| formula | space group | case | theory | remark | result |
|---|---|---|---|---|---|
| Cu4Ag3Sn3 | P3m1 | - | PBEsol | - | atomic volume 18.3 Å3/atom |
| C₁₈H₁₀Te₄ | P-1 | - | SevenNet-0+D3(BJ) (machine-learned potential) | - | bulk modulus 12 GPa |
| Ir1 Ti3 | P4/mmm | - | r2SCAN+D3(BJ)-ATM | - | enthalpy of formation -0.56 eV/atom |
| rhombohedral LaNiO₃ | - | uniaxial [1-100] strain of -1.2% | r2SCAN | doubtful: the cells may differ in a second way, such as a distortion that only some of them made, so their differences needn't come from the stated change | E_strain -0.046 meV per atom; stress along the uniaxial loading direction (positive for tension) -0.463 GPa |
| Se1 Te1 | P6₃mc | - | PET-OMAD-S (machine-learned potential) | - | atomic volume 41.6 Å3/atom |
| C1 Hf1 Ru3 | Pm-3m | (110) biaxial strain, ε = +0.8% | r2SCAN | - | average DOS within approximately ±0.2 eV of the Fermi level 0.275 states/eV per atom; E_strain 2.929 meV per atom; average in-plane stress (σxx + σyy)/2 (tensile > 0) 4.412 GPa |
| Al1 Co2 Ga1 Ta8 | P422 | (001) biaxial strain, ε = -3% | r2SCAN | - | atomic volume 15.6 Å3/atom |
| In2TiN3 | Cmmm | - | r2SCAN-L | - | average DOS within approximately ±0.4 eV of the Fermi level 0.378 states/eV per atom |